compound & symmetry & method & valence-band separation E$_{v1}$ − E$_{v2}$ [eV] \\
\hline
monoclinic potassium lithium hafnium sulfide (K$_{2}$Li$_{2}$HfS$_{4}$) & #12 & r2SCAN meta-GGA & 0.08 \\
tetragonal radium hafnium sulfide (Ra$_{2}$HfS$_{4}$) & #139 & r2SCAN+rVV10 & 0.00 \\
tetragonal ScOF & #92 & r2SCAN meta-GGA & 0.23 \\
orthorhombic Sr$_{2}$OBr$_{2}$ & #72 & r2SCAN+rVV10 & 0.06 \\
rhombohedral lithium thallium cadmium bromide (Li$_{3}$Tl$_{3}$CdBr$_{8}$) & #166 & r2SCAN+rVV10 & 0.51 \\
monoclinic C$_{12}$H$_{16}$Br$_{2}$ & #14 & r2SCAN+rVV10 & 0.00 \\
monoclinic barium copper thorium telluride (Ba$_{2}$Cu$_{2}$ThTe$_{5}$) & #12 & r2SCAN+rVV10 & 0.00 \\
rhombohedral barium zirconium oxide (Ba$_{4}$ZrO$_{6}$) & #167 & r2SCAN meta-GGA & 0.09 \\
monoclinic AgPO$_{3}$ & #14 & r2SCAN meta-GGA & 0.00 \\
trigonal Mg$_{5}$O$_{4}$(OH)$_{2}$ & #164 & r2SCAN+rVV10 & 0.00 \\
Ba3In4O9 & R32 & r2SCAN meta-GGA & 0.00 \\
orthorhombic NbIBrCl2 & Immm & r2SCAN+rVV10 & 0.60 \\
orthorhombic barium tin telluride (BaSn$_{3}$Te$_{4}$) & #65 & r2SCAN+rVV10 & 1.04 \\
Ba10N5Cl4F & R-3m & r2SCAN+rVV10 & 0.02 \\
orthorhombic cesium mercury chloride (Cs$_{2}$HgCl$_{4}$) & #62 & r2SCAN+rVV10 & 0.00 \\
cubic cesium barium rhodium fluoride (CsBaRhF$_{6}$) & #216 & r2SCAN meta-GGA & 0.00 \\
monoclinic rubidium holmium thulium oxide (Rb$_{3}$Ho$_{2}$TmO$_{6}$) & #12 & r2SCAN meta-GGA & 0.00 \\
monoclinic barium tin sulfide (BaSn$_{3}$S$_{6}$) & #11 & r2SCAN+rVV10 & 0.00 \\
monoclinic indium zirconium chloride (In$_{3}$ZrCl$_{7}$) & #8 & r2SCAN+rVV10 & 0.76 \\
monoclinic Rb$_{2}$LiBS$_{3}$ & #5 & r2SCAN+rVV10 & 0.02 \\
triclinic C$_{23}$H$_{28}$NO$_{3}$P & #1 & r2SCAN+rVV10 & 0.73 \\
cubic potassium tin antimonide (K$_{8}$SnSb$_{4}$) & #227 & r2SCAN+rVV10 & 0.00 \\
CsBaSb & P4/nmm & r2SCAN+rVV10 & 0.00 \\
trigonal bismuth magnesium protactinium oxide (BiMgPaO$_{6}$) & #149 & r2SCAN meta-GGA & 0.21 \\
Cs7NbIn3As5 & P-1 & r2SCAN+rVV10 & 0.01 \\
monoclinic FrAsCl$_{6}$ & #15 & r2SCAN+rVV10 & 0.04 \\
Zr3Pt3Sb4 & I-43d & r2SCAN meta-GGA & 0.00 \\
C12H9NO3 & P-1 & r2SCAN+rVV10 & 0.02 \\
Cs3Sr2Br5Cl2 & I4/mmm & r2SCAN+rVV10 & 0.00 \\
SnP2H8Br6 & Fm-3m & r2SCAN+rVV10 & 0.00 \\
orthorhombic C$_{2}$H$_{6}$KN$_{4}$O$_{4}$P & #43 & r2SCAN+rVV10 & 0.00 \\
monoclinic Rb$_{2}$Zn$_{2}$Si$_{8}$O$_{19}$ & #5 & r2SCAN meta-GGA & 0.00 \\